Calculated properties

## BNbO4 (space group F-43m)
r²SCAN+D3(BJ)-ATM results
lowest optical-branch frequency at the BZ center (negative for an imaginary mode): -45.57 1/cm
one-third of the trace of the high-frequency dielectric tensor: 2.696
polarization-averaged long-wavelength refractive index: 1.642
optical anisotropy Δn (ne − no): 0.000

## CrCoPt2 (space group P4/mmm)
MACE-MPA-0 (machine-learned potential) results
lowest optical-branch frequency at the BZ center (negative for an imaginary mode): 104.8 1/cm

## Ga2Si2O7 (space group Fd-3m)
r2SCAN results
lowest optical-branch frequency at the BZ center (negative for an imaginary mode): -123.0 1/cm

## MgSiO3 (magnesium metasilicate) (space group Ibam)
PET-OMat-S (machine-learned potential) results
lowest optical-branch frequency at the BZ center (negative for an imaginary mode): 23.95 1/cm

## cubic zinc peroxide
LDA+U results
lowest optical-branch frequency at the BZ center (negative for an imaginary mode): 155.3 1/cm

## CuAsS (space group P-3m1), -0.8% biaxial strain in the (10-10) plane
MACE-MPA-0 (machine-learned potential) results
lowest optical-branch frequency at the BZ center (negative for an imaginary mode): 46.85 1/cm

## HfRh2Pt (space group P4/mmm), on the lattice of HfRh2Ni
MACE-MPA-0 (machine-learned potential) results
lowest optical-branch frequency at the BZ center (negative for an imaginary mode): 126.8 1/cm

## LiCuIn2Te4 (space group I-42m)
r2SCAN results
lowest optical-branch frequency at the BZ center (negative for an imaginary mode): 47.11 1/cm

## Mg4SbPN6 (space group Cm)
PBEsol results
lowest optical-branch frequency at the BZ center (negative for an imaginary mode): 175.9 1/cm
one-third of the trace of the high-frequency dielectric tensor: 4.882
polarization-averaged long-wavelength refractive index: 2.209

## A-lanthana, -1.5% uniaxial deformation along [1-100]
PBEsol results
lowest optical-branch frequency at the BZ center (negative for an imaginary mode): 103.3 1/cm
one-third of the trace of the high-frequency dielectric tensor: 4.882
polarization-averaged long-wavelength refractive index: 2.210
experiment: unstrained La2O3 (P-3m1): electronic permittivity = 4 (from refractive index squared), refractive index = 1.89 (at 2000 nm)

## Ag3Bi (space group Pmmn), same cell size and shape as Ag3Sb
PBEsol results
lowest optical-branch frequency at the BZ center (negative for an imaginary mode): 55.02 1/cm

## NbF4 (space group I4/mmm), +2% uniaxial strain along [100]
rVV10 results
lowest optical-branch frequency at the BZ center (negative for an imaginary mode): 70.89 1/cm